First-principles data

- ordered Nb$_{3}$Al$_{0.5}$Ga$_{0.5}$ (Pm-3): r2SCAN+SOC DOS within ~0.2 eV of E$_{F}$ 1.324 states/eV per atom
- LaLiCdAs$_{2}$ (P3m1), under biaxial strain of +1.5% in the (0001) plane: HSE06 average volume per atom 24.4 Å³ per atom
- Hf$_{2}$FeCo$_{6}$ (C2/m): PBEsol average volume per atom 12.3 Å³ per atom
- Cu$_{3}$AgCd$_{2}$Si$_{2}$Te$_{8}$ (C2): PET-OMAD-S (machine-learned potential) average volume per atom 28.2 Å³ per atom
- La$_{4}$RhCu$_{3}$ (Pmm2): HSEsol theoretical VBM–CBM gap 0.00 eV
- LaScOSe2 (P4/nmm): r²SCAN lattice constant a 4.000 Å, c lattice constant 13.99 Å, ρ 5.309 g/cm3, average nearest-neighbour interatomic distance 2.497 Å
- AlBrF (P-1): vdW-DF theoretical VBM–CBM gap 3.22 eV
- MoSe$_{2}$ (molybdenum(IV) selenide) (Pa-3): PBEsol bulk elastic modulus 108 GPa [experimental value: MoSe2 (P63/mmc): bulk modulus 45.7 GPa]